C3H5AuClN in P21/m, no. 11, at 2 GPa by r²SCAN+D3(BJ) => cell volume per atom 11 Å3/atom
RhAl2 in I4/mmm by MACE-MPA-0 (machine-learned potential) => cell volume per atom 14 Å3/atom